Simulation summary

When the electron-induced loss of a singly charged hydrogen cation from gas-phase CaH2 leaving neutral CaH and 2 free electrons is calculated with B2GP-PLYP-D3(BJ)//ωB97X-D3(BJ) (remark: not checked against measurements), the thermodynamic energy threshold E_thr at 0 K is 15.98 eV.

We ran r2SCAN-D4//ωB97X-D3(BJ) on the gas-phase dissociative ionization e⁻ + LaEtCl2 → LaCl2⁺ + C2H5 + 2 e⁻ (remark: not checked against measurements) and found that its thermodynamic energy threshold E_thr at 0 K is 8.43 eV.

When the gas-phase ion-pair formation e⁻ + MoCpH(CO) → MoH(CO)⁺ + Cp⁻ + e⁻ is calculated with r2SCAN-D4//ωB97X-D3(BJ) (remark: not checked against measurements), the thermodynamic energy threshold E_thr at 0 K is 9.33 eV.

When the gas-phase dissociative ionization e⁻ + AlBr3(NHMe2) → AlBr3 + HNMe2⁺ + 2 e⁻ is calculated with CCSD(T)//ωB97X-D3(BJ) (remark: not checked against measurements), the thermodynamic energy threshold E_thr at 0 K is 10.16 eV.